{"compound": "the reaction IrHCl2* + H* → IrCl2* + H2* on Ir(111)", "method": "optB88-vdW//rev-vdW-DF2", "remark": "the same calculation in rev-vdW-DF2 missed its lab check; only an estimate, as no saddle converged", "ΔE‡ from the separately adsorbed reactants [eV]": 1.29}
{"compound": "conversion of adsorbed HCOOH and adsorbed iodine into adsorbed HCOO and adsorbed HI on Mo(111)", "method": "RPBE//rev-vdW-DF2", "ΔE‡ from the separately adsorbed reactants [eV]": 1.56}
{"compound": "H-transfer step HCOOH(ad) + hfac(ad) → HCOO(ad) + hfacH(ad) on the (211) facet of Rh", "system": "Hhfac: hexafluoroacetylacetone (enol), hfac: hexafluoroacetylacetonate", "method": "r2SCAN+rVV10//rev-vdW-DF2", "remark": "the same calculation in rev-vdW-DF2 missed its lab check; the slab's lower magnetic state isn't used", "ΔE‡ from the separately adsorbed reactants [eV]": 0.14}
{"compound": "reaction Ru(tmm)* + O* → Ru* + CH2C(CH2)CH2O* on Ru(0001)", "system": "tmm: trimethylenemethane", "method": "RPBE//rev-vdW-DF2", "remark": "the saddle is only one stage's, and another may be higher; a much lower path may exist; DFT didn't follow the whole path", "ΔE‡ from the separately adsorbed reactants [eV]": 1.88}